## slab model of the tetragonal Hf0.5Zr0.5O2 (101) surface (P42/nmc, free-standing, 6 cation layers), 3.6 x 3.6 x 5.2 Å reference cell for hkl, interleaved Hf and Zr planes, top and bottom surfaces each with 2 H2O adsorbed per 45 Å² cell
PBEsol on r2SCAN+rVV10 geometries results
remark: not checked against measurements
total energy referenced to the bulk monoclinic (P21/c) crystal and isolated H2O molecules at T = 0 K: 171.9 meV per cation
ΔE_bulk of the parent phase relative to the m-phase (P21/c): 106.6 meV per cation

## slab model of the tetragonal ZrO2 (101) surface (P42/nmc, free-standing, 5 cation layers), orientation given for a 3.6 × 3.6 × 5.2 Å bulk cell, each surface carrying 2 adsorbed H2O per 45 Å²
r2SCAN on r2SCAN+rVV10 geometries results
remark: not checked against measurements
total energy referenced to the bulk monoclinic (P21/c) crystal and isolated H2O molecules at T = 0 K: 158.1 meV per cation
ΔE_bulk of the parent phase relative to the m-phase (P21/c): 79.8 meV per cation

## free-standing (001) slab of monoclinic (P21/c) HfO2 with 6 cation layers, H2O adsorbed on both faces, 4 per 26 Å² on each
r2SCAN+rVV10 results
remark: not checked against measurements
total energy referenced to the bulk monoclinic (P21/c) crystal and isolated H2O molecules at T = 0 K: -285.4 meV per cation